{"formula": "rhombohedral BiAlO₃", "case": "Ti substituting for Al", "xc": "r²SCAN, against HSE06's band edges", "donor CTL below the CB minimum [eV]": 0.93, "deepest defect level measured from the nearest band edge [eV]": 0.93}